Calculated properties

HSE06 run on orthorhombic Nb(S2)(P2S6) (space group Cmce, #64) finished: electronic permittivity = 4.55, refractive index = 2.13, birefringence = 0.485, reflectance below the gap = 0.131, electronic polarisability = 36.3 Å³ per formula unit
r²SCAN run on CaCu(AsO4)(OH) (space group P212121), at 600 K finished: frequency below which heat is carried in 100 nm grains (50%) = 64 cm-1, frequency below which heat is carried in 100 nm grains (90%) = 156 cm-1
r2SCAN+rVV10 and r2SCAN run on monoclinic ordered ZrSe1.5S1.5 (space group Pm, #6) finished: strongest Raman line = 417 cm-1, strongest Raman line percent of area = 29, strongest Raman line efficiency = 5600 ×10⁻⁹ per cm per sr, total Raman efficiency = 19000 ×10⁻⁹ per cm per sr, mean electronic permittivity = 7.91
HSE06 + SOC run on monoclinic Th2Re2Si2C (space group C2/m, #12), free holes finished: Seebeck coefficient at 300 K (doping 1e+18 per cm³) = -16 μV/K, Seebeck coefficient at 300 K (doping 1e+19 per cm³) = -15 μV/K, Seebeck coefficient at 300 K (doping 1e+20 per cm³) = -11 μV/K, Seebeck coefficient at 300 K (doping 1e+21 per cm³) = 33 μV/K